First-principles data

We ran optB88-vdW//rev-vdW-DF2 on C adatom overlayer on Si-terminated TiSi₂(111) (C54 phase) (surface cell area 1.36 nm²) (remark: not checked against measurements; the surface itself rearranges; lies above a mixture of thinner and denser layers in rev-vdW-DF2) and found that its mean formation energy per adsorbate at 8.8 per nm², against CH₄(g) and H₂(g) is 1.88 eV and its mean formation energy per adsorbate at 9.5 per nm², against CH₄(g) and H₂(g) is 1.88 eV.
We ran r2SCAN on an O atom (bonded to 4 In at 2.11 to 2.45 Å) in a-In-Ga-O (cation ratio In:Ga = 3:1) (quenched structure 2, no defects) (remark: such values missed their lab check; a learned potential made the glass) and found that its ¹⁷O QCC (C_Q) is 2.54 MHz and its asymmetry ηQ of the quadrupole coupling tensor is 0.38.
We ran r2SCAN on an O atom (bonded to 2 In, 1 Ga and 1 Zn; 3.96 Å from the defect) at interstitial H (charge +1; as a hydroxyl; nearest metals Ga at 2.3 Å, Zn at 2.4 Å, Zn at 2.5 Å, Zn at 2.6 Å and In at 3.1 Å) in amorphous phase of In-Ga-Zn-O with 1:1:2 cation stoichiometry (remark: not checked against measurements; a learned potential made the glass; without the cell's charged background, about 0.2 eV higher per unit of positive charge; with the core hole its sign may differ) and found that its ΔEB(O 1s, initial state) with respect to the pristine-film O average is -0.43 eV and its initial-state chemical shift of the O 1s XPS binding energy from the same atom's defect-free value is 0.16 eV.
When F_i in a-In-Ga-Zn-O (In:Ga:Zn = 1:3:2) (EF − E_CBM = 0, Δμ = 0 with respect to ½F₂) is calculated with r2SCAN (remark: a learned potential made the glass; not checked against measurements), the site-to-site variation (standard deviation) of ΔHf for the defect with charge -1 is 0.21 eV.
We ran HSE06 on r2SCAN geometries on a Zn atom (bonded to 4 O; 3.99 Å from the defect) at an O vacancy holding one H (charge -1; as H on metal; the missing O was bonded to 1 In and 3 Zn; nearest metals Zn at 1.5 Å, Zn at 2.0 Å, Zn at 2.1 Å, In at 2.1 Å and In at 3.5 Å) in a-In-Zn-O (cation ratio In:Zn = 1:3) (remark: such values missed their lab check; a learned potential made the glass; it may ionize in a larger cell; metals trap two of the electrons, and in HSE06 such forms are almost never as stable as charge +1; the sign means little, as η is near 1) and found that its ⁶⁷Zn quadrupole coupling constant (C_Q) is -12.6 MHz.
We ran transition-state theory on r2SCAN+rVV10 on methoxo(methyl)bis(methylcyclopentadienyl)hafnium adsorbed on a full inhibitor layer of aniline (bound by aniline → C6H6N* + ½ H2; 5.4 per nm²), less one molecule per cell, on bare Cu(111) (1.48 nm² cell) (remark: not checked against measurements; with estimated vibrations) and found that its log10(k_des/s⁻¹) for molecular desorption at 150 °C is 12.7.
When the dissociation of adsorbed NH₂ into adsorbed NH and H on the Co/Si-terminated CoSi(100) surface is calculated with harmonic transition-state theory on optB88-vdW//rev-vdW-DF2 (remark: the same calculation in rev-vdW-DF2 missed its lab check on barriers), the log10(k1/s⁻¹), forward step, T = 200 °C is -1.2, the log10(k1/s⁻¹), forward step, T = 300 °C is 1.4, the log10(k1/s⁻¹), forward step, T = 400 °C is 3.2 and the lg(k_rev/s⁻¹) at 300 °C, site-normalised, unit coverages is 5.3.
We ran r2SCAN ΔSCF on HSE06 geometries on a Ge atom (bonded to 3 Si at 2.34 to 2.35 Å and 1 Ge at 2.39 Å; 2.0 Å into the Si0.5Ge0.5 from the Si0.5Ge0.5/SiO2 interface at the channel's upper face) in a stack of HfO₂/SiO₂ dielectric stack on the (001) surface of Si₀.₅Ge₀.₅ constrained in plane to the Si lattice constant (remark: atoms' shifts narrowly missed their lab check; one small model of the interface; the alloy is an ordered stand-in) and found that its Ge 2p BE shift (reference: mean peak position inside the Si₀.₅Ge₀.₅) is -0.24 eV.
When an O atom (bonded to 2 In and 1 Zn; 2.97 Å from the defect) at an O vacancy (charge 0; the missing O was bonded to 1 In, 1 Ga and 1 Zn; nearest metals Ga at 1.5 Å, Zn at 1.6 Å, In at 2.1 Å, In at 3.2 Å and In at 3.4 Å) in amorphous phase of In-Ga-Zn-O with 4:2:3 cation stoichiometry is calculated with LAK on r2SCAN geometries (remark: such values missed their lab check; a learned potential made the glass), the ¹⁷O QCC (C_Q) is 3.11 MHz.
When the gas-phase dissociation InMe2(OSiH3)⁻ → InMe2⁻ + SiH3O is calculated with ωB97M-V//ωB97X-D3(BJ) (remark: not checked against measurements), the ΔE_diss(0 K) is 3.81 eV.
We ran LAK ΔSCF on r2SCAN geometries on a Ga atom (neighbours O at 1.83, 1.88 and 1.91 Å; H at 1.58 Å; nearest metal Zn at 2.70 Å; 1.55 Å from the defect) at an O vacancy holding one H (charge +1; as H on metal; the missing O was bonded to 1 In, 1 Ga and 1 Zn; nearest metals Ga at 1.5 Å, Zn at 2.4 Å, In at 3.3 Å, Zn at 3.4 Å and Zn at 3.4 Å) in reduced-density amorphous InGaZnO₄ (ρ = 5.24 g cm⁻³) (remark: not checked against measurements; a learned potential made the glass; without the cell's charged background, about 0.2 eV higher per unit of positive charge) and found that its XPS chemical shift ΔEb of the Ga 2p level relative to its mean in the defect-free film is 0.18 eV.
We ran ωB97X-D3(BJ) on the reactant complex of the gas-phase reaction HfCp2Cl2 + Si(OH)(NH2)3 → Hf(OSi(NH2)3)CpCl2 + CpH (singlet; second reactant: a molecular model of a silanol on nitride; surface modeled: silicon nitride) and found that its r(Hf–C) of the scissile bond is 2.48 angstrom, its Mayer bond order of the Hf–C bond broken in the reaction is 1.91, its r(H–O) of the scissile bond is 0.97 angstrom, its Mayer bond order of the H–O bond broken in the reaction is 0.88, its Hf-O bond distance (bond that forms during the reaction) is 3.82 angstrom and its Mayer bond order of the new Hf–O bond made by the reaction is 0.04.